DFT results

With r2SCAN meta-GGA, we obtain for hcp Co a mean density of states in a window of roughly ±0.2 eV centred on EF of 0.789 states/eV per atom, a spin polarization near EF of -68.95 %, a G_Hill of 80.15 GPa, a polycrystalline Young's modulus (Hill) of 214.5 GPa, a second-order elastic constant C11 of 330.9 GPa and a second-order elastic constant C12 of 218.3 GPa. In the lab, Co (P63/mmc) shows a shear modulus of 76.4 GPa (hcp), a Young's modulus of 209 GPa (298 K), a C11 of 307 GPa (hcp) and a C12 of 165 GPa (hcp, single crystal, 298 K, adiabatic).
With GGA-PBEsol, we obtain for Al2Ti5V (space group R-3m) a mean density of states in a window of roughly ±0.2 eV centred on EF of 1.206 states/eV per atom and a spin polarization near EF of -18.98 %.